Computed values

[PBEsol] Hf2SnGeO8 in Immm, +1.2% uniaxial strain along [100]: volume = 11.6 Å³ per atom
[r²SCAN] phenacite-type Ge₃N₄, uniaxial strain ∥ [0001]: -0.8%: volume = 12.3 Å³ per atom